{"formula": "HfO2", "sg": "Pca21", "case": "Sr on Hf's site next to a vacancy of O, in its lowest form at each charge", "xc": "r2SCAN", "remark": "not checked against measurements", "relaxation volume in charge state -1 with the Fermi level at the valence band maximum [Å³]": 9.4, "V_rel (q = -1, E_F = CBM) [Å³]": 7.6}